Simulation summary

Compound & Space group & Theory & Result \\
\hline
CuLaBaO$_{4}$ & I4mm, No. 107 & r2SCAN & Ba c-axis RMS displacement at 298 K 0.065 Å; u$_{rms}$,⊥c(Ba, 298 K) 0.074 Å; La c-axis RMS displacement at 298 K 0.067 Å; u$_{rms}$,⊥c(La, 298 K) 0.075 Å; Cu c-axis RMS displacement at 298 K 0.083 Å; u$_{rms}$,⊥c(Cu, 298 K) 0.057 Å \\
GaScSr$_{2}$S$_{5}$ & Cmc2$_{1}$, No. 36 & r2SCAN & rms vibrational amplitude of Ga in the a direction at 298 K 0.086 Å; u$_{rms}$(Ga) along b at 298 K 0.098 Å; Ga c-axis RMS displacement at 298 K 0.095 Å; rms vibrational amplitude of S in the a direction at 298 K 0.089 Å; u$_{rms}$(S) along b at 298 K 0.098 Å; S c-axis RMS displacement at 298 K 0.096 Å \\